## V_O+2H complex in a-InGaO (In:Ga = 1:2), E$_{F}$ = E$_{C}$, with ½O$_{2}$ and ½H$_{2}$ as reference states
HSE06 (relaxed in HSE06) results
remark: a learned potential made the glass; not checked against measurements
standard deviation of the site-dependent formation energy for the charge state q = +2: 0.32 eV
standard deviation of the site-dependent formation energy for the charge state q = 0: 0.40 eV

## single N-for-O substitution in amorphous-phase InGaZnO$_{4}$, E$_{F}$ = E$_{C}$, with ½N$_{2}$ and ½O$_{2}$ as reference states
DD-PBE0 results
remark: a learned potential made the glass; not checked against measurements, and a related check on crystals missed; a single hole may be bound too weakly
standard deviation of the site-dependent formation energy for the charge state q = 0: 0.22 eV

## one H atom captured in an O vacancy in a-InGaZnO_x (In:Ga:Zn = 1:1:4), E$_{F}$ = E$_{C}$, with ½O$_{2}$ and ½H$_{2}$ as reference states
DD-PBE0 results
remark: a learned potential made the glass; not checked against measurements
standard deviation of the site-dependent formation energy for the charge state q = +1: 0.35 eV

## substitutional F on the O site in amorphous In-Ga-O (In:Ga = 1:1), E$_{F}$ = E$_{C}$, with ½F$_{2}$ and ½O$_{2}$ as reference states
DD-PBE0 results
remark: a learned potential made the glass; not checked against measurements; some sites trap no further electrons; some of its traps are shallow in r2SCAN, and may ionise in a larger cell
standard deviation of the site-dependent formation energy for the charge state q = -1: 0.59 eV